Task: estimate the rev-vdW-DF2 result for AlH(CH3)F on Al/Ir-terminated IrAl(110) (remark: a bond is so stretched that an adsorbate may be little more than its pieces).
Answer: shortest Al–Ir bond length between adsorbate and surface 2.48 angstrom, d_min(Al_ads-Al_surf) 2.75 angstrom, shortest F–Al bond length between adsorbate and surface 1.91 angstrom, shortest H–Ir bond length between adsorbate and surface 1.64 angstrom, intra-adsorbate Al–C bond length 1.95 angstrom and intra-adsorbate C–H bond length 1.10 angstrom